First-principles data

Within PBEsol ΔSCF on r²SCAN+rVV10 geometries, a surface C atom (bonded to 3 H, and to C of the adsorbate; 1.0 Å above the adsorbate-free surface's top heavy atom) beside reacted EtCOOH (turned into C4H9O2 (with CH3 from the slab, on Si)) on amorphous SiO₂ bearing 2.1 trimethylsiloxy (OSiMe3) groups and 2.1 OH per nm² (0.69 nm⁻² coverage) (remark: its lab check passed, but had no case like this; one small patch, and a learned potential made the glass; the surface is metastable, as it has a lower form; other products may be lower) is found to have a C 1s core ionization energy (relative to the vacuum level of the surface with no adsorbate, calibrated using one experimental peak) of 289.65 eV.

A C atom (bonded to O and Co; one of 6 alike) of intact adsorbed dicobalt hexacarbonyl tert-butylacetylene on surface-hydroxylated m-HfO₂(1̄11) (2.3 OH_t and 2.3 OH_br per nm²) (0.76 nm⁻² coverage) was studied in HSE06 ΔSCF on r²SCAN+rVV10 geometries (remark: its lab check passed, but had no case like this; less sure, as electrons probably drifted into a level that the hole pulls down), where its C 1s core ionization energy (relative to the vacuum level of the surface with no adsorbate, calibrated using one experimental peak) equals 293.55 eV.

Within r²SCAN ΔSCF on r²SCAN+rVV10 geometries, a C atom (bonded to H, 2 C and Hf, and to Rh of the surface) of intact adsorbed HfCp(NMe2)3 on clean Rh(111) (1.01 nm⁻² coverage) (remark: its lab check passed, but had no case like this; partly dissociated, with a bond stretched by over 18%) is found to have a BE(C 1s) relative to the Fermi edge with single-line experimental calibration of 284.49 eV.

Within PBEsol ΔSCF on r²SCAN+rVV10 geometries, a C atom (bonded to 3 C, and to O of the surface) of intact adsorbed (1,3-cyclohexadiene)(methylcyclopentadienyl)iridium on Ir(111), with a quarter layer of O in fcc hollows (2×2) (coverage 0.98 per nm²) (remark: its lab check passed, but had no case like this; partly dissociated, with a bond stretched by over 18%; a bond of the surface opens) is found to have a BE(C 1s) relative to the Fermi edge with single-line experimental calibration of 285.51 eV.

Within HSE06 ΔSCF on r²SCAN+rVV10 geometries, a C atom (in C6H18N3Zr; bonded to 3 H and N; one of 2 alike) of the adsorbed product of the step N-Zr(NEtMe)3* + NH3 → N-Zr(NH2)(NEtMe)2* + HNEtMe (earlier: Zr(NEtMe)4 binds at N-H and loses NEtMe as HNEtMe) on β-Si₃N₄(0001) (6.0 NH₂/nm², 6.0 NH/nm²) (0.67 nm⁻² coverage) (remark: its lab check passed, but had no case like this; the product may have lower forms) is found to have a C 1s core ionization energy (relative to the vacuum level of the surface with no adsorbate, calibrated using one experimental peak) of 289.22 eV.

A C atom (in C4H10In; bonded to 3 H and C; one of 2 alike) of the adsorbed product of the step O-H* + InEt3 → O-InEt2* + C2H6 on hydroxylated wurtzite ZnO(0001) with a bridging OH density of 5.6 × 10¹⁴ cm⁻² (0.92 nm⁻² coverage) was studied in HSE06 ΔSCF on r²SCAN+rVV10 geometries (remark: its lab check passed, but had no case like this; the slab has an unscreened polarization field; the slab's own field lowers the top's lines by roughly 0.2 eV against the substrate's; the product may have lower forms), where its C 1s core ionization energy (relative to the vacuum level of the surface with no adsorbate, calibrated using one experimental peak) equals 288.23 eV.

A C atom (in C4H13AlNO; bonded to 2 H, N and C) of the adsorbed product of the step O-AlH2(NEtMe2)* + H2O → O-AlH(OH)(NEtMe2)* + H2 (earlier: AlH3(NEtMe2) binds at O-H and loses H as H2) on hydroxylated (0001) surface of α-Al₂O₃ with a bridging OH density of 15.3 nm⁻² (0.73 nm⁻² coverage) was studied in r²SCAN ΔSCF on r²SCAN+rVV10 geometries (remark: its lab check passed, but had no case like this; the product may have lower forms), where its C 1s core ionization energy (relative to the vacuum level of the surface with no adsorbate, calibrated using one experimental peak) equals 290.05 eV.

A C atom (in C2H6GaO; bonded to 2 H, C and Ga) of the adsorbed product of the step O-GaEt2* + H2O → O-GaEt(OH)* + C2H6 (earlier: GaEt3 binds at O-H and loses Et as C2H6) on hydroxylated (010) surface of β-Ga₂O₃ with OH densities of 5.8 nm⁻² (terminal) and 5.8 nm⁻² (bridging) (0.73 nm⁻² coverage) was studied in PBEsol ΔSCF on r²SCAN+rVV10 geometries (remark: its lab check passed, but had no case like this; the product may have lower forms), where its C 1s core ionization energy (relative to the vacuum level of the surface with no adsorbate, calibrated using one experimental peak) equals 289.48 eV.